Q: What does r²SCAN+SOC give for a neutral vacancy on the lanthanum sublattice (VLa) (14-fold site) in La5SnGe2 (Fmmm, No. 69) (32-atom cell)?
A: The N(E) within ~0.4 eV of EF is 0.939 states/eV per atom.

Q: What does r2SCAN give for Zr6C5 (C2/m)?
A: The N(E) within ~0.4 eV of EF is 0.255 states/eV per atom.